Simulation summary

Co + I system (two neutral atoms in free space), lowest state found, referenced to the free atoms
functional: scalar-relativistic MP2
remark: not checked against measurements
potential energy of interaction with the atoms 0.3 Å apart: 8846.2 eV
potential energy of interaction with the atoms 0.9 Å apart: 255.4 eV
potential energy of interaction with the atoms 1 Å apart: 155.9 eV
potential energy of interaction with the atoms 1.1 Å apart: 95.89 eV
potential energy of interaction with the atoms 1.2 Å apart: 60.54 eV
potential energy of interaction with the atoms 1.3 Å apart: 39.72 eV

S + Rb system (two neutral atoms in free space), lowest state found, referenced to the free atoms
functional: scalar-relativistic PBE0
remark: not checked against measurements
potential energy of interaction with the atoms 1.8 Å apart: 4.051 eV
potential energy of interaction with the atoms 2 Å apart: 0.621 eV
potential energy of interaction with the atoms 2.2 Å apart: -1.181 eV
potential energy of interaction with the atoms 2.4 Å apart: -2.060 eV

P + Ir system (two neutral atoms in free space), lowest state found, referenced to the free atoms
functional: scalar-relativistic Hartree-Fock
remark: not checked against measurements
potential energy of interaction with the atoms 0.6 Å apart: 899.5 eV
potential energy of interaction with the atoms 0.7 Å apart: 532.8 eV
potential energy of interaction with the atoms 0.8 Å apart: 326.9 eV

an isolated pair of neutral B and Tc atoms, lowest electronic state found, relative to the separate atoms
functional: scalar-relativistic Hartree-Fock
remark: not checked against measurements
potential energy of interaction with the atoms 0.125 Å apart: 9921.1 eV
potential energy of interaction with the atoms 0.15 Å apart: 7171.6 eV
potential energy of interaction with the atoms 0.2 Å apart: 4211.1 eV
potential energy of interaction with the atoms 0.25 Å apart: 2730.2 eV
potential energy of interaction with the atoms 0.3 Å apart: 1823.9 eV
potential energy of interaction with the atoms 0.35 Å apart: 1246.1 eV

homonuclear pair of neutral tin atoms in isolation, lowest state found, referenced to the free atoms
functional: scalar-relativistic MP2
remark: not checked against measurements
potential energy of interaction with the atoms 1.5 Å apart: 30.17 eV
potential energy of interaction with the atoms 1.6 Å apart: 19.10 eV
potential energy of interaction with the atoms 1.8 Å apart: 6.870 eV
potential energy of interaction with the atoms 2 Å apart: 1.429 eV
potential energy of interaction with the atoms 2.2 Å apart: -0.839 eV
potential energy of interaction with the atoms 2.4 Å apart: -1.902 eV

Kr + Re system (two neutral atoms in free space), lowest state found, referenced to the free atoms
functional: scalar-relativistic r2SCAN
remark: not checked against measurements; lacks spin-orbit coupling, which matters here
potential energy of interaction with the atoms 3 Å apart: 0.235 eV
potential energy of interaction with the atoms 3.25 Å apart: 0.119 eV
potential energy of interaction with the atoms 3.5 Å apart: 0.057 eV
potential energy of interaction with the atoms 3.75 Å apart: 0.023 eV

an isolated pair of neutral Ar and Cs atoms, lowest electronic state found, relative to the separate atoms
functional: scalar-relativistic r2SCAN
remark: not checked against measurements
potential energy of interaction with the atoms 1.2 Å apart: 95.22 eV
potential energy of interaction with the atoms 1.3 Å apart: 68.12 eV
potential energy of interaction with the atoms 1.4 Å apart: 49.63 eV
potential energy of interaction with the atoms 1.5 Å apart: 36.40 eV
potential energy of interaction with the atoms 1.6 Å apart: 26.83 eV
potential energy of interaction with the atoms 1.8 Å apart: 14.69 eV

an isolated pair of neutral Na and Pt atoms, lowest electronic state found, relative to the separate atoms
functional: scalar-relativistic LDA
remark: not checked against measurements; lacks spin-orbit coupling, which matters here
potential energy of interaction with the atoms 0.9 Å apart: 154.4 eV
potential energy of interaction with the atoms 1 Å apart: 96.26 eV
potential energy of interaction with the atoms 1.1 Å apart: 60.14 eV
potential energy of interaction with the atoms 1.2 Å apart: 37.43 eV
potential energy of interaction with the atoms 1.3 Å apart: 22.94 eV
potential energy of interaction with the atoms 1.4 Å apart: 13.82 eV

an isolated pair of neutral Si and Pd atoms, lowest electronic state found, relative to the separate atoms
functional: scalar-relativistic PBE0
remark: not checked against measurements
potential energy of interaction with the atoms 1.1 Å apart: 59.18 eV
potential energy of interaction with the atoms 1.2 Å apart: 35.47 eV
potential energy of interaction with the atoms 1.3 Å apart: 20.92 eV
potential energy of interaction with the atoms 1.4 Å apart: 11.72 eV
potential energy of interaction with the atoms 1.5 Å apart: 5.814 eV
potential energy of interaction with the atoms 1.6 Å apart: 2.070 eV

Rb + Ta system (two neutral atoms in free space), lowest state found, referenced to the free atoms
functional: scalar-relativistic r2SCAN
remark: not checked against measurements
potential energy of interaction with the atoms 0.35 Å apart: 9177.5 eV
potential energy of interaction with the atoms 0.4 Å apart: 6281.9 eV
potential energy of interaction with the atoms 0.45 Å apart: 4433.2 eV
potential energy of interaction with the atoms 0.5 Å apart: 3171.2 eV
potential energy of interaction with the atoms 0.6 Å apart: 1659.2 eV
potential energy of interaction with the atoms 0.7 Å apart: 935.6 eV

Mg + Pt system (two neutral atoms in free space), lowest state found, referenced to the free atoms
functional: scalar-relativistic ωB97M-V
remark: not checked against measurements
potential energy of interaction with the atoms 0.25 Å apart: 8847.0 eV
potential energy of interaction with the atoms 0.3 Å apart: 5655.0 eV
potential energy of interaction with the atoms 0.35 Å apart: 3800.5 eV
potential energy of interaction with the atoms 0.4 Å apart: 2655.3 eV
potential energy of interaction with the atoms 0.45 Å apart: 1898.0 eV
potential energy of interaction with the atoms 0.5 Å apart: 1377.8 eV

V + Cs system (two neutral atoms in free space), lowest state found, referenced to the free atoms
functional: scalar-relativistic r2SCAN
remark: not checked against measurements; r2SCAN's free V atom has a configuration that isn't the lowest in CCSD(T)
potential energy of interaction with the atoms 1 Å apart: 177.1 eV
potential energy of interaction with the atoms 1.1 Å apart: 116.5 eV
potential energy of interaction with the atoms 1.2 Å apart: 78.48 eV
potential energy of interaction with the atoms 1.3 Å apart: 53.34 eV
potential energy of interaction with the atoms 1.4 Å apart: 35.99 eV
potential energy of interaction with the atoms 1.5 Å apart: 24.35 eV